At the DFT-r2SCAN level, the (011) surface of Ti3SiN (Cmcm) shows a γ_surf of 2.40 J m-2.

According to DFT-r2SCAN, rhombohedral yttrium bismuth oxide Y3BiO6 (R-3, no. 148) has a degree of elongation of the equilibrium particle shape of 1.022, a flatness of the minimum-surface-energy crystal shape of 1, a surface energy weighted by Wulff facet area fractions of 0.94 J m-2, a ΔE_f (5 nm particle) of -3.029 eV atom⁻¹ and an ECS sphericity of 0.94.

According to DFT-PBEsol, orthorhombic Y-Sn compound YSn2(041) surface (Cmcm, no. 63) has a γ_surf of 1.06 J m-2.

At the the study of a defect (r2SCAN, against HSE06's band edges) level, the H interstitial in triclinic lithium selenide Li2Se2 (P-1, no. 2) shows a mid-gap defect formation energy in the most favourable chemical-potential limit of 1.62 eV.

At the DFT-r2SCAN level, hexagonal hafnium germanide Hf5Ge3 (P63/mcm, no. 193) shows a degree of elongation of the equilibrium particle shape of 1, a flatness of the minimum-surface-energy crystal shape of 1.1, a surface area fraction of the dominant form on the equilibrium crystal shape of 34 %, a surface energy weighted by Wulff facet area fractions of 1.921 J m-2, a ΔE_f (5 nm particle) of -0.451 eV atom⁻¹ and an ECS sphericity of 0.96.

At the the study of doping limits (r2SCAN+rVV10, against HSE06's band edges) level, monoclinic As2Se3 (P21/c, no. 14) shows a CBM energy minus n-type Fermi-level pinning energy of 0.227 eV and an E_F − E_V at the p-type doping limit of -0.08 eV.

At the the study of adsorption in HSE06 (starting from r2SCAN+rVV10's structures) level, monoclinic magnesium zinc selenide MgZn2Se3(010) surface (Cc, no. 9) shows an E_ad of O using HSE06 of 1.91 eV, an E_ad of S using HSE06 of 0.70 eV and an E_ads(O) − E_ads(S) (HSE06) of 1.21 eV.

According to DFT-r2SCAN, BGO (Bi4Ge3O12) has a mass density of 7.06 g/cm^3, a formation energy ΔE_cp relative to the most competing phases of -25 meV atom⁻¹ and a cohesive energy per atom of 4.49 eV atom⁻¹. Measurements on it find a density of 7.13 g/cm³ (cubic).

According to r2SCAN+rVV10, monoclinic Ti-Ta-Mo compound TiTaMo(11-2) surface (C2/m, no. 12) has a work function of 4.70 eV.

At the r2SCANh level, trigonal lithium hafnium nitride Li2HfN2 (P-3m1, no. 164) shows a total magnetic moment per atom of 0.00 μB per atom.

According to r2SCAN+rVV10, cubic La3 O1 Sb1 (Pm-3m, no. 221) has a total magnetic moment per atom of 0.00 μB per atom.

According to r2SCAN+rVV10, monoclinic mercury cadmium titanium selenide Hg24Cd7TiSe32 (Cm, no. 8) has a volume of 28.9 A^3/atom.

At the DFT-r2SCAN level, orthorhombic thorium nickel germanide ThNiGe2(131) surface (Cmcm, no. 63) shows a DFT-r2SCAN adsorption energy of atomic hydrogen of -0.137 eV, an energy of adsorption of CO (r²SCAN meta-GGA) of -1.55 eV and a r²SCAN adsorption energy difference ΔE_H − ΔE_CO of 1.41 eV.

According to DFT-r2SCAN, hexagonal vanadium gallium carbide V4GaC3 (P63/mmc, no. 194) has a calculated bandgap energy of 0.00 eV.

At the DFT-r2SCAN level, the (201) surface of Al2Te3 (Cc) shows a γ_surf of 0.33 J m-2.

According to DFT-HSE06, hexagonal BiPO4 (P3121) has a calculated E_g^dir of 5.87 eV.

According to r2SCAN+rVV10, tetragonal lithium cadmium tin telluride Li2CdSnTe4 (I-4, no. 82) has a shear modulus of elasticity of 11 GPa and a modulus of elasticity of 28 GPa.

At the r2SCAN+rVV10 level, the (102) surface of ZnBeSe2 (I-42d) shows an IP of 6.12 eV.

According to DFT-r2SCAN, monoclinic Ca2 N8 Si5(001) surface (Cc, no. 9) (remark: may be polar) has a γ_surf of 2.20 J m-2.

At the r2SCAN+U+rVV10 level, monoclinic sodium nickel oxide Na2Ni3O5 (C2/m, no. 12) shows a B_0 of 142 GPa.

According to r2SCAN+rVV10, hexagonal cerium palladium arsenide CePdAs (P63/mmc, no. 194) has a ΔE_f of -1.31 eV atom⁻¹.

According to DFT-r2SCAN, MgIrO4 (P21/c) has a degree of elongation of the equilibrium particle shape of 1.5, a flatness of the minimum-surface-energy crystal shape of 1.02, a surface area fraction of the dominant form on the equilibrium crystal shape of 55 %, a surface energy weighted by Wulff facet area fractions of 1.223 J m-2, a ΔE_f (5 nm particle) of -1.344 eV atom⁻¹ and an ECS sphericity of 0.88.

At the DFT-r2SCAN level, orthorhombic Fe-Ir compound FeIr5(151) surface (Cmmm, no. 65) shows a work function of 5.16 eV.

At the RPBE level, the (111) surface of Mg2Pd (Fd-3m) shows a RPBE adsorption energy of H of -0.233 eV, a CO adsorption energy (RPBE) of -0.38 eV and a DFT-RPBE adsorption energy of atomic hydrogen minus that of CO of 0.15 eV.